Calculated properties

formula; case; method; remark; result
amorphous HfO₂ with 6.7 OH/nm²; "tris(cyclopentadienyl)lanthanum adsorbed on a full inhibitor layer of butanethiol (bound by BuSH + OH* → C4H9S* + H2O; 3.3 per nm²), less one molecule per cell,, supercell area of 1.19 nm²"; rev-vdW-DF2//r²SCAN+rVV10; "not checked against measurements; one patch of a glass that a learned potential made"; molecular adsorption energy (negative if bound) -1.30 eV
clean TiN (100) facet; "reaction [C6H5O3P]H* + Ru(EtCp)2 → [C6H5O3P]Ru(EtCp)* + EtCpH (Ru(EtCp)2 = bis(ethylcyclopentadienyl)ruthenium) at a full inhibitor layer of phenylphosphonic acid (bound by PhPO3H2 → PC6H6O3* + ½ H2; 4.5 per nm²), less one molecule per cell,, A = 1.78 nm², P = 10 Pa"; transition-state theory on optB88-vdW//r²SCAN+rVV10; "not checked against measurements; with estimated vibrations"; "Arrhenius activation energy of desorption of the gaseous product (250 °C) 0.78 eV; log10 of the rate constant of desorption of the gaseous product in s⁻¹ (250 °C) 10.6"